(010)-oriented B<sub>3</sub>NPAs surface (#8), film thickness 7.4 Å by r2SCAN => ionization energy 5.69 eV